formula  case  theory  remark  result
one neon atom on suspended monolayer 1H-MoSe2 with a single top-side selenium vacancy  at the TS for diffusion through the layer  r2SCAN+rVV10  bonds of the sheet break open; new bonds form within the sheet  harmonic wavenumber of the guest with the sheet held still (highest mode) 375 cm-1; harmonic wavenumber of the guest with the sheet held still (2nd highest mode) 201 cm-1; imaginary wavenumber along the path with the sheet held still 150 cm-1
isolated Ne atom on a freestanding graphene monolayer with a single C vacancy defect  at the TS for diffusion through the layer  r2SCAN+rVV10  a lower path may be missing  harmonic wavenumber of the guest with the sheet held still (highest mode) 430 cm-1; harmonic wavenumber of the guest with the sheet held still (2nd highest mode) 387 cm-1; imaginary wavenumber along the path with the sheet held still 264 cm-1
one O atom on free-standing monolayer 1H-WSe2 with two Se vacancies, one in each face and as close as they can be  where it lands  r2SCAN+rVV10  -  harmonic wavenumber of the guest with the sheet held still (highest mode) 567 cm-1; harmonic wavenumber of the guest with the sheet held still (2nd highest mode) 487 cm-1; harmonic wavenumber of the guest with the sheet held still (3rd highest mode) 476 cm-1
one Br atom on free-standing graphene with a 55-77 Stone-Wales defect  as landed  r2SCAN+rVV10  -  harmonic wavenumber of the guest with the sheet held still (highest mode) 121 cm-1